Simulation summary

| Formula | Space group | Case | Method | Remark | Result |
|---|---|---|---|---|---|
| tetragonal Ta3Nb2 | I4/mmm | - | optB88-vdW | - | formation energy per atom 0.0 eV/atom |
| monoclinic In2GeSiO7 | Cm | -3% strain applied along the [100] axis | GLLB-SC | doubtful | harmonic average of the effective mass of holes over crystal directions 2.037 m0 |
| trigonal InGa2P2As | P3m1 | at p = 6 GPa | GW (G0W0@PBE) | - | calculated energy gap 1.1 eV |
| monoclinic Zn3Cd3S5Se | Cm | - | PET-OMAD-S (machine-learned potential) | - | bulk modulus B 64 GPa |
| MoSeTe | - | 2D form, in-plane ε_xx = ε_yy = +1.5% | DFT-LDA | without LO-TO splitting | top zone-centre optical mode 327 cm-1 |
| tetragonal Zr4CAs4 | I4/mmm | - | PET-OMAD-S (machine-learned potential) | - | mean atomic volume 26 Å³ per atom |
| MoS2 | - | 2D form, uniaxial strain of +1.5% in the sheet plane, transverse to the shortest primitive vector | SevenNet-l3i5 (machine-learned potential) | - | lowest zone-centre optic mode frequency (negative when imaginary) 244.2 cm-1 |
| rhombohedral TiMg2SiO6 | R3 | - | hybrid DFT (HSE06) | - | calculated minimum direct band gap 5.175 eV |
| ZrPI | - | 2D form, in-plane ε_xx = ε_yy = +1% | DFT (PBEsol) | - | CBM effective mass 0.60 m0 |
| orthorhombic Co2Fe2HfY | Imm2 | - | DFT (PBEsol) | doubtful: it includes the strain energy of another functional's geometry | formation energy per atom -0.2 eV/atom |
| rhombohedral ScGaLa2O6 | R-3 | using the La2GaAlO6 cell parameters | DFT (PBEsol) | - | calculated energy gap 4.6 eV |
| tetragonal InBP2 | P-4m2 | (001) plane strained biaxially by +1% | PBE+D4 | - | mean atomic volume 18 Å³ per atom |
| B2 AlPd | Pm-3m | at p = 5 GPa | DFT (r2SCAN) | without LO-TO splitting | top zone-centre optical mode 256 cm-1 |
| tetragonal TaSi2 | I4/mmm | using the WSi2 cell parameters | DFT (PBE) | doubtful: differences from other cells or methods may come from unequal k-meshes, smearings or other settings; without LO-TO splitting | top zone-centre optical mode 403 cm-1 |
| tetragonal GeSi6C7 | I-4m2 | (100) plane strained biaxially by -3% | GFN1-xTB (tight binding) | - | calculated minimum direct band gap 1.879 eV |
| trigonal AlIn5Li6 | P3m1 | - | PET-MAD-S 1.6 (machine-learned potential) | - | formation energy per atom -0.3 eV/atom |